- C40 NbSi2 (space group P6422), As substituting for Si, 16.7% As: DFT (r2SCAN) density of electronic states g(E) within roughly 0.4 eV on either side of the Fermi level 0.281 states/eV per atom
- HfZr3CN3 (space group Amm2): DFT (r2SCAN) density of electronic states g(E) within roughly 0.4 eV on either side of the Fermi level 0.269 states/eV per atom